TaPd12In3 (P4/mmm), pair: In Ta / PET-MAD, in a cluster expansion on structures that the potential relaxed and DFT didn't / ordering energy by a learned potential's cluster expansion: -10 meV per atom